Calculated properties

Compound & Space group & measured & Method & Debye temperature from elastic constants [K] \\
\hline
trigonal HfNbC₂ & P3̄m1, No. 164 & - & DFT (PBEsol) & 563.0 \\
CrB-type scandium monosilicide & Cmcm, No. 63 & - & DFT (PBEsol) & 584.9 \\
hexagonal MgCu₂ & P6/mmm, No. 191 & MgCu2 (C15, Fd-3m): Debye temperature 336 K (from elastic constants) & WC & 366.6 \\
cubic Na₄I₃Cl & Pm3̄m, No. 221 & - & PET-OMAD-S (machine-learned potential) & 178.1 \\